Calculated properties

At the r2SCAN level, the (100) surface plane of A15 Nb₃Si in Pm-3n shows a surface energy γ of 2.27 J/m2.
According to RPBE, the (11-20) surface of FeCo3Al2 in P-3m1 (slab: large) has a hydrogen adsorption energy calculated with the RPBE functional of -0.65 eV, a nitrogen adsorption energy calculated with the RPBE functional of -0.47 eV and a RPBE adsorption energy difference E_ads(H) − E_ads(N) of -0.179 eV.
According to r²SCAN+rVV10, the (31-2) surface plane of AsS₂ in C2/m (remark: perhaps lowered by a distortion) has a surface energy γ of 0.21 J/m2.
According to r2SCAN, double perovskite La₂MgO₆Sn has a formation enthalpy of -3.09 eV per atom.
According to r2SCAN, Ni₅Si₃Y₂ in Ibam has a volumetric mass density of 6.31 g cm⁻³, an E_hull (compound itself excluded from the hull) of 42 meV per atom, a cohesive energy of the solid of 5.26 eV per atom and a DOS at the Fermi level of 0.56 per eV per atom.
According to r2SCAN, MnSn in P6/mmm has a bulk elastic modulus of 63 GPa.
At the r²SCAN+rVV10 level, the (010) surface plane of Na₂PdS₂ in Cmc2₁ shows a surface energy γ of 0.70 J/m2.
According to r²SCAN+rVV10, the (112) surface plane of K₃Se₄V in I-42m (remark: perhaps lowered by a distortion) has a surface energy γ of 0.17 J/m2.
At the r²SCANh level, BeCu₂GeS₄ in I-42m shows a calculated minimum vertical gap between the valence and conduction bands of 1.54 eV, a calculated band gap including spin-orbit coupling of 1.43 eV, a volumetric mass density of 4.08 g cm⁻³ and an E_hull (compound itself excluded from the hull) of 17 meV per atom.
According to r2SCAN, the (001) surface plane of yttrium pyrogermanate (Y₂Ge₂O₇) in P-1 has an E_ad of H₂O on a metal(loid) cation of -1.14 eV, an E_ad of NH₃ on a metal(loid) cation of -1.15 eV and a H₂O adsorption energy minus NH₃ adsorption energy on a metal/metalloid cation of 0.01 eV.
According to HSE06, Ba₃O₈Ta₂ in I4₁/a has a magnetic moment of 0.00 μ_B/atom.
At the r²SCAN+U level, MoO₆Sc₃ in R-3 shows a calculated minimum vertical gap between the valence and conduction bands of 3.07 eV and a calculated band gap including spin-orbit coupling of 3.03 eV.